extra O atom at an interstitial site near the amorphous HfO2/amorphous InGa3Zn2O8 interface, charge-dependent bonding (0: 2 Hf + 1 O, -2: 5 Hf), 4.1 Å within a-HfO2 from interface 2 / DFT-r2SCAN (remark: one site in one model; shallow levels aren't counted; its depth differs with its charge) / stable charge with the Fermi level at the VBM of amorphous InGa3Zn2O8 0.00 e / stable charge with the Fermi level at the CBM of amorphous InGa3Zn2O8 -2 e